First-principles data

crystal  symmetry  case  functional  result
CrTiMoO6  P42nm  double counting: following, kelvin: 600  PBEsol+DMFT at 600 K, paramagnetic  energy gap from paramagnetic DMFT 0.5 eV; max. long-lived local moment mz (DMFT, PM phase) 2.90 Bohr magnetons; largest equal-time local moment ⟨m_z²⟩^(1/2) from dynamical mean-field theory (DMFT) 3.07 Bohr magnetons
Pd₂SnBi₂  Pnma  -  r2SCAN+rVV10  heat of formation -0.30 eV/atom